Computed values

Within r2SCAN+rVV10 on rev-vdW-DF2 geometries, an ordered monolayer of the carboxylic acid C7H5F9O2 (R-COOH → RCOO* + ½ H2, R = 1H,1H,2H,2H-perfluorohexyl) on pristine Cu(100) (remark: not checked against measurements; a small difference, which magnifies errors) is found to have a reaction energy per additional molecule as coverage goes from 2.25 to 2.63 nm⁻² (negative if favourable) of -1.5 eV and a reaction energy per additional molecule as coverage goes from 2.63 to 3.16 nm⁻² (negative if favourable) of -1.7 eV.

Within RPBE//r2SCAN+rVV10, the etch step CF3I(g) → CF3 (on 1 O) + I (on 2 Ga), with the surface's Ga-O formed, and Ga-O and Ga-O parted (CF3I breaking its C-I bond) on clean (010)-oriented β-Ga2O3 surface (1.37 nm² cell) (remark: not checked against measurements; the surface is metastable, as it has a lower form) is found to have an adsorption energy ΔE_ads of the unreacted species (more negative = more strongly bound) of -0.15 eV and a ΔE (separated reactants → product) of -2.46 eV.

the reaction Ni(Cp)* → Ni(cyclo[CCHCHCHCH])* + H* on Si-terminated NiSi2(111) precovered with 15.6 Ni per nm² (1.15 nm² cell) was studied in rev-vdW-DF2 (remark: this method missed its lab check on clean surfaces' barriers), where its activation energy from the adsorbed reactant equals 0.93 eV and its E_a,rev (from separately adsorbed products) equals 0.14 eV.

Within HISS, a complex of substitutional Al on the Hf site and substitutional Al on the Hf site in baddeleyite-type hafnia (net spin 1 μB at charge -1 and 0 μB at charge -2, in a metastable form at charge -1) (remark: one charge is never the lowest (negative U); the host also self-traps holes; such values missed their lab check) is found to have a vertical emission energy for radiative hole capture at charge state -2 of 0.27 eV and an E_abs for hole photoemission to the valence band from q = -1 (vertical) of 3.05 eV.

Mn diffusion within the Σ5 symmetric tilt grain boundary with (310) boundary plane and [001] tilt axis in fcc Ir was studied in DFT (r2SCAN) (remark: this method missed its lab check), where its diffusion barrier of the Mn interstitial or interstitialcy along [1-30] equals 1.20 eV.

Within ωB97M-V//ωB97X-D3(BJ), the gas-phase dissociation BMe2(hfac) → BMe2 + hfac (hfac: hexafluoroacetylacetonato) (remark: not checked against measurements) is found to have a 0 K bond dissociation energy of 5.67 eV.

Si_Hf + H near the interface of amorphous HfO2 on amorphous InGaZnO4 (2.6 Å into the amorphous HfO2 from interface 1) was studied in TASK (remark: one site in one model; shallow levels aren't counted; includes a wider rearrangement of the stack; its depth differs with its charge), where its stable charge state at the VBM of amorphous InGaZnO4 equals 3 e and its stable charge state at the CBM of amorphous InGaZnO4 equals 1 e.

the gas-phase dissociation La(OH)(OiPr)2⁺ → La(OiPr)2⁺ + OH was studied in ωB97M-V//ωB97X-D3(BJ) (remark: not checked against measurements), where its reaction energy for dissociation at 0 K equals 1.69 eV.

one Cs atom on free-standing monolayer 1H-WS2 with a vacancy of one W and all its six S neighbours was studied in r2SCAN+rVV10 (remark: this method missed its lab check; the empty opening is metastable), where its E_bind at the most favourable binding site, free-atom reference, positive when bound equals 3.77 eV, its energy of the transition state for crossing the sheet, with the free atom as zero equals -1.90 eV, its E_f at the lowest-energy site (μ_Cs = bulk Cs) equals -2.99 eV, its E_f of the penetration transition state (μ_Cs = bulk Cs) equals -1.12 eV, its energy of the lowest-energy site referenced to the adatom on the pristine sheet equals -2.08 eV and its energy relative to an adatom on the pristine sheet at the transition state for passing through equals -0.20 eV.

thermal ALD of ScSi on Sc/Si-terminated ScSi(010) (axes c < a < b) from Sc(MeCp)3, then Si2Cl6, then H2 (doses: 10 Pa for 2 s then 100 Pa for 10 s then 100 Pa for 10 s, with 5 s purges) was studied in a mean-field microkinetic model on rev-vdW-DF2 (worse than guessing on published processes) (remark: this model missed its lab check; the model has no silicide that is richer in Si; growth from the precursor alone may be false; the precursor already loosens a ligand as it lands; the model has no sink for the precursor's carbon, so any that stays limits growth; some by-products' volatility is assumed; no growth of ScSi, with solid ScCl3 favoured; that may be false, as this functional puts deposition too far uphill), where its net Sc gain per ALD cycle at a substrate temperature of 100 °C equals 0.00 atoms/nm².

Within DFT (r2SCAN), H interstitial close to the Si(001)/Al2O3 interface (0.8 Å into the amorphous Al2O3 from interface 2, the lower (001) face of Si against Al2O3, bonded to 1 O at charge +1, bonded to 1 Si at charge -1, Fermi level at the VBM of Si, against H2 molecules) (remark: one site in one model; the defect moves or rebonds away from this site; not checked against measurements) is found to have a formation energy (q = 0) of 1.26 eV.

Within DFT (r2SCAN), F on C's site in 3C-SiC in F-43m (net spin 0 μB at charge +3 and 1 μB at charge +2) (remark: such barriers missed their lab check, and real ones can be far lower) is found to have a classical barrier for electron capture at charge state +3 (configuration-coordinate diagram) of 1.65 eV, a nonradiative electron capture barrier in the Marcus approximation, charge state +3 before capture of 1.16 eV, an E_b,p (classical, CC diagram, q = +2 before capture) of 0.29 eV and a ΔE_b for h⁺ capture (Marcus), initial charge state +2 of 0.37 eV.

Within DFT (r2SCAN), Ti_i in amorphous Ta39Al14N47 (relaxed from the largest voids, mean over sites) (remark: not checked against measurements; a learned potential made the glass) is found to have a solution energy relative to bulk Ti of -0.05 eV.

Within TASK on r2SCAN+rVV10 geometries, vanadium-doped 2H-MoSe2 (P63/mmc) at a doping level of 6.7×10²⁰ atoms/cm³ (4.17% Mo-site substitution) (bulk layered crystal, periodic array of neutral dopants, at the undoped r2SCAN+rVV10 lattice, no spin-orbit coupling) (remark: not checked against measurements; the sampled k-points may miss some valleys) is found to have an E_V − E_F of 0.250 eV and a depth of the Fermi level below the CBM of 1.421 eV.

AlCl3 on Al3Ti(110) with Al termination and an Br precoverage of 8.6 per nm² (1.4 nm² cell) was studied in rev-vdW-DF2 (remark: the surface itself rearranges; the layer has a lower arrangement that the search missed; may include a further rebuilding of the surface), where its Bader charge on the adsorbate (net) equals -0.03 e, its adsorption-induced work function change equals 0.72 eV and its wavenumber of the stiffest harmonic adsorbate mode equals 565 cm-1.

the F dopant at the O site of amorphous In-Zn-O with cation ratio In:Zn = 5:1 (mean over sites) was studied in HSE06 (relaxed in HSE06) (remark: a learned potential made the glass; not checked against measurements; a lower hop is often missed; one hop doesn't show how mobile it is; the sites that gave a value needn't be typical), where its lowest energy barrier for one F jump between sites at charge state +1 equals 1.54 eV.